Simulation summary

compound & system & theory & remark & log10 of the site-normalised forward rate (s⁻¹) at 250 °C, reverse step neglected \\
\hline
bare (110) face of tungsten & reaction HfCl4 → HfCl3* + Cl* at a full inhibitor layer of ethanethiol (bound by EtSH → C2H5S* + ½ H2; 6.1 per nm²), cell footprint 1.48 nm², gas pressure set to 10 Pa & transition-state theory on optB88-vdW//r2SCAN+rVV10 & not checked against measurements; an unconfirmed saddle; other bonds change too; the inhibitors move aside, over an unknown barrier; with estimated vibrations & 3.9 \\